First-principles data

Sc₂HfS₅ (No. 63) by r2SCAN meta-GGA => calculated Eg 1.8 eV
malayaite (CaSnSiO₅) by r2SCAN meta-GGA => EFG tensor eigenvalue Vzz for Si -0.95 ×10²¹ V/m², asymmetry parameter of the electric field gradient at Si 0.57
ScTi₂Ga₄ (No. 139) by r2SCAN meta-GGA => slope of ln(magnetic moment) vs. ln(volume) 1.27, bulk modulus 107 GPa
C₁₆H₁₃BrO₂S (No. 2) by r2SCAN+rVV10 => average volume per atom 10 Å3/atom